Simulation summary

intermetallic MoCo5 (space group P-62m) | GGA-PBEsol | ΔE_f: 0.00 eV per atom
intermetallic SrIn5 (space group P6/mmm) | HSE (remark: doubtful: it includes the strain energy of another functional's geometry) | ΔE_f: -0.26 eV per atom
Sc2AsPO8 (space group Amm2) | LDA (remark: doubtful: it includes the strain energy of another functional's geometry) | ΔE_f: -2.87 eV per atom
intermetallic Zr4V3Fe3W2 (space group R-3m) | BEEF-vdW (remark: doubtful: it includes the strain energy of another functional's geometry) | ΔE_f: -0.10 eV per atom
intermetallic Fe5CoPd4 (space group Pmmm) | r2SCAN+rVV10 (remark: doubtful: it includes the strain energy of another functional's geometry) | ΔE_f: -0.08 eV per atom
intermetallic RuNiCuAl2 (space group I4mm) | LDA (remark: doubtful: it includes the strain energy of another functional's geometry) | ΔE_f: -0.50 eV per atom
intermetallic Sc5Ru4Ga (space group P4/mmm) | HSE (remark: doubtful: it includes the strain energy of another functional's geometry) | ΔE_f: -0.75 eV per atom
PdAu2Cu2Zn2 (space group C2/m) | r²SCAN | ΔE_f: -0.20 eV per atom
Cu2SiS3 (space group Imm2) | HSE | ΔE_f: -0.57 eV per atom
intermetallic NbV3Cr2Co2 (space group I4mm) | PET-OMat-S (machine-learned potential) | ΔE_f: -0.06 eV per atom
intermetallic Mg3RhCu2 (space group P-3m1) | HSE (remark: doubtful: it includes the strain energy of another functional's geometry) | ΔE_f: -0.29 eV per atom
intermetallic MgRuNiGa (space group F-43m) | BEEF-vdW (remark: doubtful: it includes the strain energy of another functional's geometry) | ΔE_f: -0.26 eV per atom
Ta2Mo4RuIr (space group Pmmm) | vdW-DF3-opt1 | ΔE_f: -0.13 eV per atom
InAl2Se3 (space group C2/m) | rev-vdW-DF2 | ΔE_f: -0.63 eV per atom
hafnium nitride Hf3N4 (space group Pnma) | r²SCAN | ΔE_f: -1.87 eV per atom
intermetallic Ti2NiPtAl10 (space group I4/mmm) | HSE | ΔE_f: -0.53 eV per atom
Cd3O2Cl2 (space group P21/c) | SevenNet-0 (machine-learned potential) | ΔE_f: -1.11 eV per atom
In3NSb2 (space group I-4m2) | LDA (remark: doubtful: it includes the strain energy of another functional's geometry) | ΔE_f: 0.16 eV per atom
indium gallium antimonide In5GaSb6 (space group C2) | r²SCAN | ΔE_f: -0.24 eV per atom
Ti8Si2C3N (space group Cm) | PET-OMAD-S (machine-learned potential) | ΔE_f: -1.04 eV per atom
TaPt8 (space group I4/mmm) | WC (remark: doubtful: it includes the strain energy of another functional's geometry) | ΔE_f: -0.42 eV per atom
scandium aluminum nitride Sc6AlN7 (space group I4/mmm) | GGA-PBEsol | ΔE_f: -1.92 eV per atom
PbFCl-type NdSF | r²SCAN (remark: doubtful: the cell isn't fully relaxed) | ΔE_f: -3.38 eV per atom
La3SO3 (space group R-3) | GGA-PBEsol | ΔE_f: -3.13 eV per atom